First-principles data

clean Ge-terminated Si(001)-(2×1), neutral Pb atom on Si's site, slab model with a 2.36 nm² lateral cell
functional: r2SCAN+rVV10
mean Pb–host bond length at a layer-9 site: 2.57 Å